According to rMS-RPBEl, a neutral carbon monovacancy (V_C) (next to 6 Hf) in C4 Hf3 N1 Zr2 (space group R-3m, rhombohedral) (30-atom cell, from the pure elements) (remark: doubtful: it includes the strain energy of another functional's geometry) has a defect formation energy of 1.3 eV.

At the vdW-DF3-opt2 level, the (100) face of Mo1 Pd3 (space group I4/mmm, tetragonal) (7.7 Å film) shows a surface energy of 2.4 J/m².

According to r²SCAN, Bi1 Sc1 Te3 Y3 (space group Amm2, orthorhombic) has a volume of 29 Å³ per atom.

At the PET-MAD-S 1.6 (machine-learned potential) level, a neutral hafnium monovacancy (V_Hf) (next to 6 N) in B1 Hf4 N3 (space group Pm-3m, cubic) (32-atom cell, from the pure elements) shows a defect formation energy of 2.6 eV.

According to SevenNet-0+D3(BJ) (machine-learned potential), Ge1 Mg4 O8 Si1 (space group P3m1, trigonal) has a bulk modulus of 113 GPa.

According to HSE06, pyrochlore lutetium stannate has a theoretical band gap of 4.4 eV.

At the PBEsol level, the (10-10) face of Ga1 Ni1 Zr1 (space group P-62m, hexagonal) (17.7 Å film) shows a density of states within about 0.2 eV of the Fermi level of 0.598 states/eV per atom.

At the r²SCAN level, N2 O6 Sb1 Sr4 Ta1 (space group Amm2, orthorhombic) (remark: doubtful) shows a hole mass (harmonic mean over directions) of 0.953 m_e.

According to HSEsol, the (110) face of Al3 Ti2 (space group P4/m, tetragonal) (17.7 Å film) has a density of states within about 0.2 eV of the Fermi level of 0.527 states/eV per atom.

At the DSH level, Rb substituting for Cs in CsCaBr3 (space group Cmcm) (1 in 6) (remark: doubtful: the step to a band edge, which was taken from another method's bands, may not hold here) shows a theoretical widest gap near the Fermi level of 7.248 eV and a theoretical gap between filled and empty levels of 7.248 eV.

At the HSE12s level, Co1 Mn2 O4 S2 (space group Cm, monoclinic) shows a largest spin moment on one atom of 3.100 μB.

According to HSE06, a neutral antimony-on-sulfur antisite (Sb_S) in Pd3 S2 Sb2 (space group I213, cubic) (28-atom cell) has a density of states within about 0.4 eV of the Fermi level of 0.263 states/eV per atom.

According to rVV10, a 2D slab of manganese(II) fluorosulfate (space group P-3, trigonal) (1 layer) has a largest spin moment on one atom of 4.367 μB.

According to r²SCAN, an iron substitutional on manganese (Fe_Mn) in a sheet of Mn2 Ni1 O8 (1 in 6) (remark: doubtful) has a work function of 7.7 eV.

According to HSE06, Ca4 S5 Sr1 (space group C2/m, monoclinic) has a theoretical smallest direct gap of 3.988 eV.

At the r²SCAN level, the (110) face of Bi1 Zr1 (space group P4/nmm, tetragonal) (11.2 Å film) shows a density of states within about 0.2 eV of the Fermi level of 0.502 states/eV per atom.